According to r2SCAN, barylite-1O (BaBe2Si2O7) (evaluated at temperature T = 600 K) has an upper cut-off frequency enclosing 50% of the integrated spectral thermal conductivity κ(ω) of 96 1/cm and an upper cut-off frequency enclosing 90% of the integrated spectral thermal conductivity κ(ω) of 518 1/cm.
At the r2SCAN+rVV10 level, Sr2SiSe4 in Ama2 (at 300 K) shows a 3rd-order/2nd-order force ratio in percent for thermal displacements with classical statistics of 18, a percentage share of four-phonon interactions in the scattering of heat-conducting phonons of 16 and a percentage contribution of tunneling to thermal conductivity of 26.